Simulation summary

r2SCAN+rVV10 predicts that an unsupported 8-cation-layer (110) slab cleaved from ferroelectric o-ZrO2 (Pca21) (polarization along c, chlorine substituted for oxygen 2:1 on both surfaces, 1 O replaced per surface per 37 Å² cell) (remark: not checked against measurements) has a cation layer 1–2 spacing (surface layer = 1, avg. of both sides) of 1.535 angstrom, a cation layer 2–3 spacing (surface layer = 1, avg. of both sides) of 2.080 angstrom, a cation layer 3–4 spacing (surface layer = 1, avg. of both sides) of 1.603 angstrom and a cation layer 4–5 spacing (surface layer = 1, avg. of both sides) of 2.052 angstrom.

r2SCAN+rVV10 predicts that a free-standing (100) slab of nonpolar orthorhombic (Pbcn) HfO2 with 6 cation layers (4.9 × 5.7 × 5.2 Å cell setting, +1.5% equibiaxial strain, adsorbate-free) (remark: not checked against measurements) has a cation layer 1–2 spacing (surface layer = 1, avg. of both sides) of 2.392 angstrom, a cation layer 2–3 spacing (surface layer = 1, avg. of both sides) of 2.405 angstrom and a cation layer 3–4 spacing (surface layer = 1, avg. of both sides) of 2.403 angstrom.

r2SCAN+rVV10 gives a free-standing (11-20) film of 16 cation layers cut from wurtzite (P63mc) AlN (bare) (remark: not checked against measurements) a cation layer 1–2 spacing (surface layer = 1, avg. of both sides) of 1.318 angstrom, a cation layer 2–3 spacing (surface layer = 1, avg. of both sides) of 1.611 angstrom, a cation layer 3–4 spacing (surface layer = 1, avg. of both sides) of 1.536 angstrom, a cation layer 4–5 spacing (surface layer = 1, avg. of both sides) of 1.556 angstrom, a cation layer 5–6 spacing (surface layer = 1, avg. of both sides) of 1.550 angstrom and a cation layer 6–7 spacing (surface layer = 1, avg. of both sides) of 1.552 angstrom.

r2SCAN+rVV10 predicts that a free-standing Hf0.5Zr0.5O2 slab (parent phase: monoclinic P21/c, orientation: (001), cation layers: 12) (plane-by-plane Hf/Zr ordering, uncovered surfaces) (remark: not checked against measurements) has an interplanar spacing of cation planes 1 and 2, indexed from the surface with the higher vacuum energy level of 2.642 angstrom, an interplanar spacing of cation planes 2 and 3, indexed from the surface with the higher vacuum energy level of 2.628 angstrom, an interplanar spacing of cation planes 3 and 4, indexed from the surface with the higher vacuum energy level of 2.617 angstrom, an interplanar spacing of cation planes 4 and 5, indexed from the surface with the higher vacuum energy level of 2.612 angstrom, an interplanar spacing of cation planes 5 and 6, indexed from the surface with the higher vacuum energy level of 2.610 angstrom and an interplanar spacing of cation planes 6 and 7, indexed from the surface with the higher vacuum energy level of 2.608 angstrom.

r2SCAN+rVV10 predicts that an unsupported (001) nanosheet of 7 cation layers taken from the θ polymorph of Al2O3 (C2/m) (indices defined for lattice constants 11.8, 2.9, 5.6 Å, nothing adsorbed) (remark: not checked against measurements) has an interplanar spacing of cation planes 1 and 2, indexed from the surface with the higher vacuum energy level of 2.633 angstrom, an interplanar spacing of cation planes 2 and 3, indexed from the surface with the higher vacuum energy level of 2.891 angstrom, an interplanar spacing of cation planes 3 and 4, indexed from the surface with the higher vacuum energy level of 2.600 angstrom, an interplanar spacing of cation planes 4 and 5, indexed from the surface with the higher vacuum energy level of 2.834 angstrom, an interplanar spacing of cation planes 5 and 6, indexed from the surface with the higher vacuum energy level of 2.576 angstrom and an interplanar spacing of cation planes 6 and 7, indexed from the surface with the higher vacuum energy level of 2.836 angstrom.

r2SCAN+rVV10 predicts that a free-standing brookite TiO2 nanosheet with (100) faces and 6 cation layers (indices for (a, b, c) = (9.2, 5.4, 5.1) Å, 1 NH3(ads) per 28 Å² on each side) (remark: not checked against measurements) has a cation layer 1–2 spacing (surface layer = 1, avg. of both sides) of 2.306 angstrom, a cation layer 2–3 spacing (surface layer = 1, avg. of both sides) of 2.218 angstrom and a cation layer 3–4 spacing (surface layer = 1, avg. of both sides) of 2.345 angstrom.